- monolayer SnS in the SnS-type structure, under +4% biaxial strain, relaxed from a polar initial structure: r²SCAN+rVV10 (remark: not checked against measurements) shortest Sn-S distance (Sn with 5 neighbors) 2.56 Å, longest Sn-S distance (Sn with 5 neighbors) 3.50 Å